Computed values

- the gas-phase reaction Al(C2H5)2(MeCp) → Al(MeCp) + CH3CH2CH2CH3: RPBE//PBE0-D3(BJ) (remark: not checked against measurements) reaction enthalpy at 298 K -18.7 kJ/mol
- ligand-exchange pathway from MoO2Cl2 + AlI3 to MoO2ClI + AlClI2 in the gas phase: CCSD(T)//ωB97X-D3(BJ) (remark: not checked against measurements) reaction enthalpy at 298 K -14.9 kJ/mol
- the gas-phase reaction NbOCl3 → NbCl3 + O: ωB97M(2)//PBE0-D3(BJ) (remark: not checked against measurements) reaction enthalpy at 298 K 748.8 kJ/mol
- gas-phase reaction cyclo[CH2CH2CH2CH2CH2CH2CHCH] → cyclo[CH2CH2CH2CHCH2CH2CHCH] + H: RPBE//PBE0-D3(BJ) (remark: not checked against measurements) reaction enthalpy at 298 K 356.4 kJ/mol